DFT results

Within LAK on r2SCAN geometries, an O atom (bonded to 3 In and 1 Zn at 1.97 to 2.22 Å) in amorphous InGaZnO4 (cooled at 3 K/ps) (defect-free, quenched sample 7) (remark: such values missed their lab check; a learned potential made the glass) is found to have a quadrupole coupling C_Q of ¹⁷O of 1.59 MHz.